| compound | symmetry | method | result |
|---|---|---|---|
| SrScGa4 intermetallic | P6/mmm | DFT (r2SCAN) | Sr 4d projected DOS at the Fermi level (states/eV per Sr atom) 0.31; Sc 3d projected DOS at the Fermi level (states/eV per Sc atom) 0.58; Ga 4s projected DOS at the Fermi level (states/eV per Ga atom) 0.010; Ga 4p projected DOS at the Fermi level (states/eV per Ga atom) 0.18 |
| Ag3PdBr6Cl2 | C2/m | r2SCAN+rVV10 | Fermi-level density of states 0.56 per eV per atom |
| Sr2CaAg2 intermetallic | P4/mbm | DFT (r2SCAN) | interband part of Im ε(ω) at a photon energy of 3 eV 3.1; interband part of Im ε(ω) at a photon energy of 5 eV 2.1 |
| Sr2NiPdN (strontium nickel palladium nitride) | P4/mmm | DFT (r2SCAN) | real part of the relative permittivity at 633 nm 6.0; ε″(633 nm) 14 |
| CoPd6Cu intermetallic | P4/mmm | DFT (r2SCAN) | CIE L* 86; a* value 1; CIELAB b* 3; colour coordinate C* (CIELAB) 3 |
| C19H15BrO3 | P-1 | r2SCAN+rVV10 shifted to the HSE06 gap | index of refraction at 48° to the b-axis for a wavelength of 589 nm 1.65; index of refraction at 42° to the b-axis for a wavelength of 589 nm 1.97; n (λ = 589 nm, E at 33° to a) 2.29 |
| La6Mg23Te (lanthanum magnesium telluride) | Fm-3m | DFT (r2SCAN) | atomic volume 26 A^3/atom |
| FeGe2O6Zn | C2/c | r2SCAN+U | d ln M/d ln V 0.02; K 97.4 GPa |
| Na2Se·5H2O | Cmcm | r2SCAN+rVV10 | electron effective mass along a 0.36 mₑ; effective mass of electrons along the crystallographic c axis 0.39 mₑ; b-axis electron effective mass 0.47 mₑ |
| VMnAlB2 | Amm2 | DFT (r2SCAN) | ⟨μ_spin(Mn)⟩ including induced moments 2.71 μ_B |
| Bi2Ge3S6 | C2/m | DFT (r2SCAN) | energy separation between the two highest valence bands 0.12 eV |
| Ag3AlSe3 (silver aluminum selenide) | P21/c | DFT (r2SCAN) | r²SCAN bandgap excluding SOC 1.32 eV |
| CuPtSbSe3 | P212121 | DFT (r2SCAN) | C44 14.3 GPa; C55 30.9 GPa; C66 33.5 GPa |
| Heusler HfRu2Sn | Fm-3m | DFT (r2SCAN) | number of electrons in occupied 5p states per Sn atom 2.7; Sn 5p-band center vs. EF (occupied states) -4.69 eV |
| Ca2Rh5AgSi2 (calcium rhodium silver silicide) | P4/mbm | DFT (r2SCAN) | Rh–Si nearest-neighbor distance 2.34 Å; Ca–Si nearest-neighbor distance 2.81 Å; Rh–Ag nearest-neighbor distance 2.81 Å |
| Cs2NiRh2Se4 (cesium nickel rhodium selenide) | Fmmm | r2SCAN+rVV10 | conduction-band density-of-states effective mass 9.5 mₑ; CB effective density of states at 300 K 7.3e+20 cm⁻³; energy difference from the first conduction band to the next with the same spin 0.00 eV; effective mass of a hole (m*h) 7.8 mₑ; valence-band density-of-states effective mass 12 mₑ; 300 K effective density of valence-band states NV 1e+21 cm⁻³ |
| cubic antiperovskite Sr3GeO | Pm-3m | r2SCAN+rVV10 | band gap pressure coefficient -29.1 meV/GPa; calculated V(dE_g/dV) 1.54 eV; calculated dE_g^dir/d ln V 1.54 eV; K 52.9 GPa |
| Sr2ZnSnO5 (strontium zinc tin oxide) | Cmc21 | DFT (r2SCAN) | electron effective mass along a 0.29 mₑ; b-axis electron effective mass 0.35 mₑ; effective mass of electrons along the crystallographic c axis 0.39 mₑ |
| Ba2Au6InGe | C2/m | DFT (r2SCAN) | N(EF) including spin-orbit coupling 0.35 per eV per atom |
| CoIr3 intermetallic | Cmmm | DFT (r2SCAN) | magnitude of the spin contribution to the cobalt magnetic moment in the presence of SOC 2.02 μ_B |
| Rb2YbBr4 (rubidium ytterbium bromide) | I4/mmm | r2SCAN+rVV10 | electron band mass 0.38 mₑ |
| NbSe2Cl2 | P-1 | r2SCAN+rVV10 | C45 2.2 GPa; C46 2.3 GPa; C56 0.8 GPa |
| C5H5BrCuIN2 | P21/c | r2SCAN+rVV10 | formation energy -0.1 eV/atom |
| BaAlGe3 (barium aluminum germanide) | Fmm2 | DFT (r2SCAN) | unscreened plasma frequency 5.72 eV; rms band velocity at the Fermi level 9.81 ×10⁵ m/s; product of electrical resistivity ρ and carrier mean free path λ 16.2 ×10⁻¹⁶ Ω m²; minimum plasma energy ħω_p 1.65 eV; largest principal plasma frequency 6.93 eV; product of resistivity and electron mean free path along the most favourable axis 11.2 ×10⁻¹⁶ Ω m² |